Task: estimate the r2SCAN result for a Ni_i center in orthorhombic Ta1 W3 (space group Immm).
Answer: binding energy of one added Ni atom -6.10 eV, volume that one added Ni atom takes up 19.0 Å³ and change of the cell's net moment with one Ni atom added 0.00 μB

Task: estimate the RPBE result for the orthorhombic As2 Mg1 Ni5(121) surface (space group Immm) (slab: large).
Answer: adsorption energy of S by RPBE -1.55 eV